When ThBi [No. 166] (uniaxially strained by -2% along [0001]) is calculated with OFR2, the density of states within about 0.2 eV of the Fermi energy is 1.222 states/eV per atom and the average v_F is 4.696 10⁵ m/s.
We ran vdW-DF-cx on MgTi2B6 [No. 191] and found that its density of states within about 0.2 eV of the Fermi energy is 0.206 states/eV per atom.
We ran DFT-PBEsol on Co3Si [No. 63] and found that its density of states within about 0.2 eV of the Fermi energy is 0.682 states/eV per atom, its spin polarization near E_F is -33.48 %, its isotropic shear modulus μ (Hill approximation) is 129.8 GPa, its VRH-averaged elastic modulus E is 332.2 GPa, its largest local spin magnetic moment μ_spin is 1.588 Bohr magnetons and its ν_VRH is 0.279.
When Pt7In [No. 225] is calculated with MS1 (remark: doubtful), the density of states within about 0.2 eV of the Fermi energy is 1.051 states/eV per atom.
When IrNi3 [No. 12] is calculated with rMS-RPBEl, the density of states within about 0.2 eV of the Fermi energy is 1.171 states/eV per atom, the average v_F is 2.650 10⁵ m/s, the spin polarization near E_F is -29.84 % and the largest local spin magnetic moment μ_spin is 0.763 Bohr magnetons.
When TaWCo6 [Pmm2] is calculated with DFT-r2SCAN, the density of states within about 0.2 eV of the Fermi energy is 0.736 states/eV per atom, the spin polarization near E_F is -30.65 % and the largest local spin magnetic moment μ_spin is 1.096 Bohr magnetons.
When Au6PbBi [No. 25] is calculated with DFT-r2SCAN, the density of states within about 0.2 eV of the Fermi energy is 0.307 states/eV per atom, the isotropic shear modulus μ (Hill approximation) is 15.63 GPa, the VRH-averaged elastic modulus E is 44.38 GPa, the ν_VRH is 0.420, the longitudinal wave velocity of the polycrystalline aggregate is 2.683 km/s and the shear sound speed (polycrystalline) is 0.998 km/s.
We ran DFT-PBEsol on Mn2Ni3 [R-3m] (-3.6% biaxial strain in the (10-10) plane, other dimensions held) (remark: doubtful) and found that its density of states within about 0.2 eV of the Fermi energy is 1.519 states/eV per atom and its largest local spin magnetic moment μ_spin is 0.402 Bohr magnetons.
We ran r2SCAN+rVV10 on MgLa3N [No. 47] and found that its density of states within about 0.2 eV of the Fermi energy is 0.963 states/eV per atom.
When MgAl2P2 [No. 194] (lattice fixed to that of MgIn2P2) is calculated with PBEsol+D3(BJ), the density of states within about 0.2 eV of the Fermi energy is 0.045 states/eV per atom.
We ran HISS on NbMoS4 [R3m] and found that its density of states within about 0.2 eV of the Fermi energy is 0.354 states/eV per atom.
When IrPt5 [No. 12] (at a pressure of 8 GPa) is calculated with DFT-r2SCAN, the density of states within about 0.2 eV of the Fermi energy is 1.435 states/eV per atom.
When L12 FePd3 [No. 221] (at a pressure of 5 GPa) is calculated with DFT-r2SCAN, the density of states within about 0.2 eV of the Fermi energy is 0.537 states/eV per atom, the spin polarization near E_F is -49.65 % and the largest local spin magnetic moment μ_spin is 3.554 Bohr magnetons. Experiment gives FePd3 (Cu3Au type, Pm-3m) at ambient pressure an ordered moment of 2.73 μB (for Fe, 300 K, neutron diffraction and magnetization).
When Co2Cu5 [No. 166] is calculated with DFT-r2SCAN, the density of states within about 0.2 eV of the Fermi energy is 0.400 states/eV per atom, the spin polarization near E_F is -31.23 % and the largest local spin magnetic moment μ_spin is 1.845 Bohr magnetons.
When TiAl7 [No. 225] is calculated with DFT-r2SCAN, the density of states within about 0.2 eV of the Fermi energy is 0.605 states/eV per atom, the elastic tensor component C11 is 144.3 GPa and the elastic tensor component C12 is 80.49 GPa.
We ran DFT-PBEsol on V5CuOs4 [No. 123] and found that its density of states within about 0.2 eV of the Fermi energy is 1.248 states/eV per atom, its isotropic shear modulus μ (Hill approximation) is 100.2 GPa, its VRH-averaged elastic modulus E is 268.6 GPa, its elastic tensor component C11 is 388.3 GPa, its elastic tensor component C12 is 231.7 GPa and its elastic tensor component C13 is 243.8 GPa.
When In2Te5 [C2/m] is calculated with DFT-PBEsol, the density of states within about 0.2 eV of the Fermi energy is 0.413 states/eV per atom.
We ran vdW-DF-cx on BaMn2NP [No. 63] (remark: not the ground state) and found that its density of states within about 0.2 eV of the Fermi energy is 0.765 states/eV per atom, its spin polarization near E_F is -27.37 % and its largest local spin magnetic moment μ_spin is 1.208 Bohr magnetons.
When B2NSb [No. 160] is calculated with DFT-PBEsol, the density of states within about 0.2 eV of the Fermi energy is 0.160 states/eV per atom.
We ran DFT-HSE06 on Mn6GaGe [No. 123] (biaxially strained by +1% in the (100) plane) and found that its density of states within about 0.2 eV of the Fermi energy is 0.345 states/eV per atom, its spin polarization near E_F is 17.21 % and its largest local spin magnetic moment μ_spin is 4.542 Bohr magnetons.
When InB3NP3 [No. 6] (at a pressure of 9 GPa) is calculated with DFT-PBEsol, the density of states within about 0.2 eV of the Fermi energy is 0.202 states/eV per atom.
When MoPd4 [I4/mmm] is calculated with PBEsol+D3(BJ)-ATM, the density of states within about 0.2 eV of the Fermi energy is 1.021 states/eV per atom.
We ran SCAN on Cr6GaGe [No. 200] (biaxially strained by +2.4% in the (001) plane) and found that its density of states within about 0.2 eV of the Fermi energy is 0.771 states/eV per atom.
We ran TM on Ta2NbIr3Ga3 [Amm2] and found that its density of states within about 0.2 eV of the Fermi energy is 0.374 states/eV per atom.